{"formula": "MnNi₃O₄", "sg": "R3̄m", "xc": "derived from harmonic phonons (r2SCAN+U, with PBEsol+U's Born charges)", "harmonic heat capacity per volume at 298 K by r2SCAN+U [MJ/(m³·K)]": 3.55}